Simulation summary

Calculations on NaAlP<sub>2</sub>S<sub>6</sub> (#43) with r²SCAN yield a frequency of the highest phonon mode of 621 cm-1, a first moment of the normalized phonon density of states of 274 cm-1, a first-moment Debye temperature of 525 K, a width of the widest forbidden frequency range between phonon bands of 84 cm-1, a zero-point energy of 50.9 meV/atom and a specific heat at constant volume at 298 K of 0.690 kJ/(kg K).
Calculations on SrMn(SO4)2 (R-3) with r²SCAN+U yield a frequency of the highest phonon mode of 1197 cm-1, a frequency of the uppermost LO branch as q → 0 of 1193 cm-1, a first moment of the normalized phonon density of states of 476 cm-1, a first-moment Debye temperature of 913 K, a width of the widest forbidden frequency range between phonon bands of 343 cm-1 and a zero-point energy of 88.5 meV/atom.
Calculations on Na2Zn(PO4)(OH) (P21/c) with r²SCAN yield a frequency of the highest phonon mode of 3451 cm-1, a frequency of the uppermost LO branch as q → 0 of 3451 cm-1, a first moment of the normalized phonon density of states of 529 cm-1, a first-moment Debye temperature of 1016 K, a width of the widest forbidden frequency range between phonon bands of 2235 cm-1 and a zero-point energy of 98.5 meV/atom.
Calculations on YScO2(O2) (Cm) with r²SCAN yield a frequency of the highest phonon mode of 923 cm-1, a frequency of the uppermost LO branch as q → 0 of 923 cm-1, a first moment of the normalized phonon density of states of 368 cm-1, a first-moment Debye temperature of 707 K, a width of the widest forbidden frequency range between phonon bands of 266 cm-1 and a zero-point energy of 68.5 meV/atom.
With r²SCAN, we obtain for ScSi<sub>4</sub>B<sub>18</sub>C (#12) a frequency of the highest phonon mode of 1126 cm-1, a first moment of the normalized phonon density of states of 631 cm-1, a first-moment Debye temperature of 1211 K, a width of the widest forbidden frequency range between phonon bands of 58 cm-1, a zero-point energy of 117.4 meV/atom and a specific heat at constant volume at 298 K of 0.830 kJ/(kg K).
Calculations on HfNF (#14) with r²SCAN yield a frequency of the highest phonon mode of 854 cm-1, a frequency of the uppermost LO branch as q → 0 of 854 cm-1, a first moment of the normalized phonon density of states of 340 cm-1, a first-moment Debye temperature of 651 K, a width of the widest forbidden frequency range between phonon bands of 0 cm-1 and a zero-point energy of 63.2 meV/atom.
Calculations on Sr<sub>2</sub>CrVO<sub>6</sub> (#225) with r²SCAN+U yield a frequency of the highest phonon mode of 794 cm-1, a first moment of the normalized phonon density of states of 339 cm-1, a first-moment Debye temperature of 651 K, a width of the widest forbidden frequency range between phonon bands of 134 cm-1, a zero-point energy of 63.1 meV/atom and a specific heat at constant volume at 298 K of 0.523 kJ/(kg K).
Calculations on Y<sub>3</sub>RhO<sub>6</sub> (#148) with r²SCAN yield a frequency of the highest phonon mode of 644 cm-1, a frequency of the uppermost LO branch as q → 0 of 644 cm-1, a first moment of the normalized phonon density of states of 335 cm-1, a first-moment Debye temperature of 643 K, a width of the widest forbidden frequency range between phonon bands of 16 cm-1 and a zero-point energy of 62.3 meV/atom.